Simulation summary

La₄SiSbSe₂ (space group P2/m) by r²SCAN+rVV10 → plasma energy ħω_p 3.19 eV, root-mean-square Fermi velocity 6.49 ×10⁵ m/s, figure of merit ρ0λ 31.5 ×10⁻¹⁶ Ω m², minimum plasma energy ħω_p 3.12 eV, largest principal plasma frequency 3.27 eV, resistivity–mean free path product along the best axis 30.3 ×10⁻¹⁶ Ω m²
AcHgH2F8 (space group P-1) by r2SCAN meta-GGA → hull distance 89 meV/atom, atomisation energy per atom 3.74 eV per atom, mass per unit volume 6.32 g/cc, ΔHf (incl. SOC) -2.433 eV per atom
Na₂CuFeF₇ (space group Cc) by r²SCAN+U → density of states effective mass for electrons 15 mₑ, effective conduction band density of states (300 K) 1.4e+21 per cm³, energy separation to the next conduction band of the same spin 0.00 eV, valence-band hole effective mass 9.3 mₑ, density-of-states mass md* for holes 11 mₑ, valence band effective density of states Nv at 300 K 9.2e+20 per cm³
CuAl2-type Zr₂Ni by r2SCAN meta-GGA → CIELAB lightness L* 83, a* value -1, color parameter b* 7, CIELAB chroma C* 8
Y₃Co₄Al₄ (space group I4̄3m) by r2SCAN meta-GGA → partial DOS of Y 4d states at EF per eV and Y atom 0.70, partial DOS of Co 3d states at EF per eV and Co atom 0.85, partial DOS of Al 3p states at EF per eV and Al atom 0.37
SrPd3B (space group I4mm) by r2SCAN meta-GGA → interband part of Im ε(ω) at a photon energy of 0.5 eV 1.4, interband part of Im ε(ω) at a photon energy of 0.75 eV 13, interband part of Im ε(ω) at a photon energy of 1 eV 23, interband part of Im ε(ω) at a photon energy of 1.25 eV 31, interband part of Im ε(ω) at a photon energy of 1.5 eV 20, interband part of Im ε(ω) at a photon energy of 2 eV 21
CaAuSi (space group Imm2) by r2SCAN meta-GGA → main component Vzz of the EFG tensor at Si 2.24 ×10²¹ V/m², asymmetry parameter η of the Si EFG tensor 0.02
Sc₃TiSn₂C₂ (space group P3m1) by r2SCAN meta-GGA → CIELAB lightness L* 76, a* value 1, color parameter b* 7, CIELAB chroma C* 7